{"compound": "C12H13BN8", "space_group": "P2_1, No. 4", "method": "r2SCAN+rVV10", "n(C 2p) per atom summed over filled states": 2.7, "VBM-referenced center of mass of the occupied C 2p partial DOS [eV]": -4.95, "n(H 1s) per atom summed over filled states": 0.7, "VBM-referenced center of mass of the occupied H 1s partial DOS [eV]": -6.75, "n(B 2p) per atom summed over filled states": 1.5, "VBM-referenced center of mass of the occupied B 2p partial DOS [eV]": -6.84}
{"compound": "Pa2SeBr8", "space_group": "C2/m, No. 12", "method": "r2SCAN+rVV10", "n(Pa 6d) per atom summed over filled states": 2.6, "n(Pa 5f) per atom summed over filled states": 1.7, "VBM-referenced center of mass of the occupied Pa 5f partial DOS [eV]": -1.60, "n(Se 4p) per atom summed over filled states": 4.2, "VBM-referenced center of mass of the occupied Se 4p partial DOS [eV]": -1.16, "n(Br 4p) per atom summed over filled states": 5.1}